rev-vdW-DF2 on r2SCAN+rVV10 geometries run on amorphous Ga2O3, one H2 molecule, at one cell's bottleneck, in a ring of 5 Ga and 5 O atoms, centred 1.83 Å from the nearest atom of the undisturbed glass, closest contact H to O 1.72 Å (remark: not checked against measurements; a learned potential made the glass; bonds of the glass change; for the intact gas, which may also react with the glass) finished: barrier to permeation (highest point of the easiest path through the glass, relative to the free gas) = 1.70 eV, barrier to diffusion (highest point of the easiest path through the glass, relative to the lowest site) = 1.43 eV
rev-vdW-DF2 on r2SCAN+rVV10 geometries run on Si40O40N18C10H14 model of amorphous SiOCN with 11 at.% hydrogen, one Kr atom, one cell's bottleneck, 9 Si/2 C/4 N/3 O ring, center 1.82 Å from nearest pristine-glass atom, min. contact 2.44 Å (Kr–H) (remark: not checked against measurements; the glass is a bond-switching model) finished: barrier to permeation (highest point of the easiest path through the glass, relative to the free gas) = 1.83 eV, barrier to diffusion (highest point of the easiest path through the glass, relative to the lowest site) = 2.17 eV
PBE0-D3(BJ) on r2SCAN+rVV10 geometries run on amorphous Si40C44H60 (SiC:H, [H] = 42 at.%), one Kr atom, at the bottleneck in one periodic cell, closest contact 2.46 Å between Kr of the gas and H of the glass, opening centred 1.53 Å from the nearest atom of the undisturbed structure (remark: not checked against measurements; the glass is a bond-switching model) finished: barrier to permeation (highest point of the easiest path through the glass, relative to the free gas) = 1.51 eV, barrier to diffusion (highest point of the easiest path through the glass, relative to the lowest site) = 1.61 eV
r2SCAN+rVV10 run on amorphous carbon-doped silicon oxide (SiCOH) with a methyl/Si molar ratio of one third (represented by Si30C10O55H30), one triplet O2 molecule, at the bottleneck in one periodic cell, closest contact 2.46 Å between O of the gas and H of the glass, opening centred 1.83 Å from the nearest atom of the undisturbed structure (remark: not checked against measurements; the glass is a bond-switching model; the search can miss sites where the gas takes an electron or reacts) finished: barrier to permeation (highest point of the easiest path through the glass, relative to the free gas) = -0.04 eV, barrier to diffusion (highest point of the easiest path through the glass, relative to the lowest site) = 0.21 eV, zero-point correction to the barrier to permeation = 0.02 eV
r2SCAN on r2SCAN+rVV10 geometries run on amorphous SiBCN with 8% H (modelled as Si28B24N54C8H10), one CO2 molecule, at one cell's bottleneck, in a ring of 5 Si, 4 B, 1 C and 8 N atoms, centred 1.32 Å from the nearest atom of the undisturbed glass, closest contact O to H 2.04 Å (remark: not checked against measurements; the glass is a bond-switching model; for the intact gas, which may also react with the glass) finished: barrier to permeation (highest point of the easiest path through the glass, relative to the free gas) = 1.10 eV, barrier to diffusion (highest point of the easiest path through the glass, relative to the lowest site) = 1.30 eV
rev-vdW-DF2 on r2SCAN+rVV10 geometries run on amorphous SiO2 (low density), one H2 molecule, at one cell's limiting aperture, a ring window of 9 Si and 9 O atoms, centered 2.32 Å from the closest atom of the undeformed glass, nearest contact H–O 2.15 Å (remark: not checked against measurements; the glass is a bond-switching model) finished: barrier to permeation (highest point of the easiest path through the glass, relative to the free gas) = 0.21 eV, barrier to diffusion (highest point of the easiest path through the glass, relative to the lowest site) = 0.32 eV
r2SCAN+rVV10 run on organosilica glass (SiCOH) with equimolar CH3 and Si (model composition Si22C22O33H66), one N2 molecule, at the bottleneck in one periodic cell, closest contact 2.54 Å between N of the gas and H of the glass, opening centred 1.95 Å from the nearest atom of the undisturbed structure (remark: not checked against measurements; the glass is a bond-switching model; the top is approximate, as no saddle converged) finished: barrier to permeation (highest point of the easiest path through the glass, relative to the free gas) = 0.08 eV, barrier to diffusion (highest point of the easiest path through the glass, relative to the lowest site) = 0.27 eV, zero-point correction to the barrier to permeation = 0.03 eV
rev-vdW-DF2 on r2SCAN+rVV10 geometries run on glassy GeS2, one Ar atom, at the bottleneck in one periodic cell, closest contact 3.02 Å between Ar of the gas and S of the glass, opening centred 2.48 Å from the nearest atom of the undisturbed structure (remark: not checked against measurements; a learned potential made the glass; the top is approximate, as no saddle converged) finished: barrier to permeation (highest point of the easiest path through the glass, relative to the free gas) = 0.72 eV, barrier to diffusion (highest point of the easiest path through the glass, relative to the lowest site) = 0.87 eV
r2SCAN on r2SCAN+rVV10 geometries run on carbon-bridged OSG (SiCOH) with bridging CH2:O = 1:3 (model Si32C16O48H32), one Ar atom (remark: not checked against measurements; the glass is a bond-switching model) finished: barrier to permeation (highest point of the easiest path through the glass, relative to the free gas, median over 5 cells) = 0.85 eV, barrier to diffusion (highest point of the easiest path through the glass, relative to the lowest site, median over 5 cells) = 0.90 eV
PBE0-D3(BJ) on r2SCAN+rVV10 geometries run on fluorinated silica glass (SiOF) at 7 at.% F (simulated as Si36F8O68), one NO molecule, diffusion bottleneck in one simulation cell, ring of 9 Si + 9 O, center 1.58 Å from the nearest unperturbed host atom, closest contact d(N–F) = 2.38 Å (remark: not checked against measurements; the glass is a bond-switching model; the search can miss sites where the gas takes an electron or reacts; a lower path may be missing) finished: barrier to permeation (highest point of the easiest path through the glass, relative to the free gas) = 0.77 eV, barrier to diffusion (highest point of the easiest path through the glass, relative to the lowest site) = 1.06 eV
r2SCAN+rVV10 run on amorphous SiO2 with one OH group per six Si atoms (Si36O75H6 model), one H2 molecule, bottleneck of the migration path in one cell (ring of 10 Si, 10 O), centred 1.65 Å from the nearest unperturbed host atom, with a shortest contact of 2.01 Å between H and H (remark: not checked against measurements; the glass is a bond-switching model) finished: barrier to permeation (highest point of the easiest path through the glass, relative to the free gas) = 0.42 eV, barrier to diffusion (highest point of the easiest path through the glass, relative to the lowest site) = 0.55 eV, zero-point correction to the barrier to permeation = 0.13 eV
PBE0-D3(BJ) on r2SCAN+rVV10 geometries run on glassy ZrO2, one Kr atom, at one cell's limiting aperture, a ring window of 5 Zr and 5 O atoms, centered 1.12 Å from the closest atom of the undeformed glass, nearest contact Kr–O 2.48 Å (remark: not checked against measurements; a learned potential made the glass; bonds of the glass change; one of the path's saddles is unconfirmed, so the barrier may be too low; a lower path may be missing) finished: barrier to permeation (highest point of the easiest path through the glass, relative to the free gas) = 5.55 eV, barrier to diffusion (highest point of the easiest path through the glass, relative to the lowest site) = 3.96 eV
PBE0-D3(BJ) on r2SCAN+rVV10 geometries run on amorphous Si28B6P4O75 (BPSG, 3 B : 2 P : 14 Si), one Cl2 molecule, bottleneck in one cell, ring of 11 Si + 2 B + 1 P + 14 O, center 1.82 Å from the closest atom of the pristine glass, closest contact d(Cl–O) = 2.68 Å (remark: not checked against measurements; the glass is a bond-switching model) finished: barrier to permeation (highest point of the easiest path through the glass, relative to the free gas) = 1.15 eV, barrier to diffusion (highest point of the easiest path through the glass, relative to the lowest site) = 1.56 eV
r2SCAN on r2SCAN+rVV10 geometries run on hydrogenated amorphous carbon (a-C:H) with 36% H (modelled as C96H54), one NO molecule, at one cell's bottleneck, centred 1.56 Å from the nearest atom of the undisturbed glass, closest contact N to H 1.91 Å (remark: not checked against measurements; the glass is a bond-switching model; the search can miss sites where the gas takes an electron or reacts; the gas reacts beyond the saddle) finished: barrier to permeation (highest point of the easiest path through the glass, relative to the free gas) = 1.50 eV, barrier to diffusion (highest point of the easiest path through the glass, relative to the lowest site) = 1.31 eV
rev-vdW-DF2 on r2SCAN+rVV10 geometries run on porous organosilicate glass (SiCOH) with two methyl groups to three Si (modelled as Si27C18O45H54), one Ar atom, at one cell's bottleneck, centred 2.81 Å from the nearest atom of the undisturbed glass, closest contact Ar to H 2.88 Å (remark: not checked against measurements; the glass is a bond-switching model; the top is approximate, as no saddle converged) finished: barrier to permeation (highest point of the easiest path through the glass, relative to the free gas) = -0.09 eV, barrier to diffusion (highest point of the easiest path through the glass, relative to the lowest site) = 0.10 eV
PBE0-D3(BJ) on r2SCAN+rVV10 geometries run on SiOₓ glass (x = 1.75, simulated as Si40O70), one Ar atom (remark: not checked against measurements; the glass is a bond-switching model) finished: barrier to permeation (highest point of the easiest path through the glass, relative to the free gas, median over 5 cells) = 1.28 eV, barrier to diffusion (highest point of the easiest path through the glass, relative to the lowest site, median over 5 cells) = 1.54 eV
PBE0-D3(BJ) on r2SCAN+rVV10 geometries run on amorphous SiCN:H with a hydrogen content of 21 at.% (simulation cell Si46N32C26H28), one CO2 molecule, at the bottleneck in one periodic cell, closest contact 1.91 Å between C of the gas and H of the glass, opening centred 1.41 Å from the nearest atom of the undisturbed structure (remark: not checked against measurements; the glass is a bond-switching model; for the intact gas, which may also react with the glass; the gas reacts beyond the saddle) finished: barrier to permeation (highest point of the easiest path through the glass, relative to the free gas) = 2.02 eV, barrier to diffusion (highest point of the easiest path through the glass, relative to the lowest site) = 1.57 eV
PBE0-D3(BJ) on r2SCAN+rVV10 geometries run on a-SiN:H with 20 at.% H (Si44N62H26 model), one NO molecule, at the bottleneck in one periodic cell, closest contact 2.03 Å between O of the gas and H of the glass, opening centred 1.8 Å from the nearest atom of the undisturbed structure (remark: not checked against measurements; the glass is a bond-switching model; bonds of the glass change; the search can miss sites where the gas takes an electron or reacts; for the intact gas, which may also react with the glass; the gas reacts beyond the saddle) finished: barrier to permeation (highest point of the easiest path through the glass, relative to the free gas) = 1.98 eV, barrier to diffusion (highest point of the easiest path through the glass, relative to the lowest site) = 1.69 eV
r2SCAN+rVV10 run on amorphous SiCN:H with a hydrogen content of 39 at.% (simulation cell Si36N22C28H54), one CH4 molecule (remark: not checked against measurements; the glass is a bond-switching model; in some cells one of the path's saddles is unconfirmed, so the barrier may be too low) finished: barrier to permeation (highest point of the easiest path through the glass, relative to the free gas, median over 5 cells) = 0.69 eV, barrier to permeation with zero-point energy (highest point of the easiest path through the glass, relative to the free gas, median over 5 cells) = 0.81 eV, barrier to diffusion (highest point of the easiest path through the glass, relative to the lowest site, median over 5 cells) = 0.89 eV, barrier to diffusion with zero-point energy (highest point of the easiest path through the glass, relative to the lowest site, median over 5 cells) = 0.96 eV
PBE0-D3(BJ) on r2SCAN+rVV10 geometries run on glassy Al3O3N, one He atom, at one supercell's bottleneck, ringed by 5 Al, 1 N and 4 O atoms and centred 1.67 Å from the nearest atom of the empty host, with a closest He–O contact of 2.00 Å (remark: not checked against measurements; a learned potential made the glass) finished: barrier to permeation (highest point of the easiest path through the glass, relative to the free gas) = 1.68 eV, barrier to diffusion (highest point of the easiest path through the glass, relative to the lowest site) = 1.59 eV
r2SCAN on r2SCAN+rVV10 geometries run on glassy HfO2, one H2 molecule, at one cell's limiting aperture, a ring window of 4 Hf and 4 O atoms, centered 1.8 Å from the closest atom of the undeformed glass, nearest contact H–O 1.74 Å (remark: not checked against measurements; a learned potential made the glass; for the intact gas, which may also react with the glass) finished: barrier to permeation (highest point of the easiest path through the glass, relative to the free gas) = 1.68 eV, barrier to diffusion (highest point of the easiest path through the glass, relative to the lowest site) = 1.59 eV
r2SCAN+rVV10 run on amorphous Si42C10O64 cell representing H-free SiOC with 9 at.% C, one Ar atom, at one cell's limiting aperture, a ring window of 7 Si and 7 O atoms, centered 2.26 Å from the closest atom of the undeformed glass, nearest contact Ar–O 2.60 Å (remark: not checked against measurements; the glass is a bond-switching model) finished: barrier to permeation (highest point of the easiest path through the glass, relative to the free gas) = 1.03 eV, barrier to diffusion (highest point of the easiest path through the glass, relative to the lowest site) = 1.30 eV, zero-point correction to the barrier to permeation = 0.03 eV
rev-vdW-DF2 on r2SCAN+rVV10 geometries run on glassy Si4O5N2, one CO molecule (remark: not checked against measurements; a learned potential made the glass; for the intact gas, which may also react with the glass) finished: barrier to permeation (highest point of the easiest path through the glass, relative to the free gas, median over 5 cells) = 1.60 eV
r2SCAN on r2SCAN+rVV10 geometries run on P-doped silica glass (PSG, atomic P/Si = 1/8, Si32P4O74 supercell), one Xe atom, at the bottleneck in one periodic cell, closest contact 3.06 Å between Xe of the gas and O of the glass, opening centred 2.83 Å from the nearest atom of the undisturbed structure (remark: not checked against measurements; the glass is a bond-switching model; bonds of the glass change; the gas only turns or shifts at the saddle; counted from a lower form of the glass) finished: barrier to permeation (highest point of the easiest path through the glass, relative to the free gas) = 2.42 eV, barrier to diffusion (highest point of the easiest path through the glass, relative to the lowest site) = 2.16 eV
r2SCAN on r2SCAN+rVV10 geometries run on glassy HfAl2O5, one He atom, at one supercell's bottleneck, ringed by 4 Al, 2 Hf and 6 O atoms and centred 1.83 Å from the nearest atom of the empty host, with a closest He–O contact of 2.07 Å (remark: not checked against measurements; a learned potential made the glass) finished: barrier to permeation (highest point of the easiest path through the glass, relative to the free gas) = 1.27 eV, barrier to diffusion (highest point of the easiest path through the glass, relative to the lowest site) = 1.07 eV
r2SCAN+rVV10 run on glassy Si2N2O, one Ne atom (remark: not checked against measurements; a learned potential made the glass) finished: barrier to permeation (highest point of the easiest path through the glass, relative to the free gas, median over 5 cells) = 1.74 eV, barrier to permeation with zero-point energy (highest point of the easiest path through the glass, relative to the free gas, median over 5 cells) = 1.79 eV, barrier to diffusion (highest point of the easiest path through the glass, relative to the lowest site, median over 5 cells) = 1.78 eV, barrier to diffusion with zero-point energy (highest point of the easiest path through the glass, relative to the lowest site, median over 5 cells) = 1.80 eV
r2SCAN+rVV10 run on glassy Si3N4, one Ar atom, in a ring of 5 Si and 5 N atoms at the bottleneck of a single cell, with a closest contact of 2.40 Å (Ar–Si), centered 2.03 Å from the nearest atom in the unperturbed amorphous structure (remark: not checked against measurements; a learned potential made the glass; bonds of the glass change) finished: barrier to permeation (highest point of the easiest path through the glass, relative to the free gas) = 6.76 eV, barrier to diffusion (highest point of the easiest path through the glass, relative to the lowest site) = 5.83 eV, zero-point correction to the barrier to permeation = 0.04 eV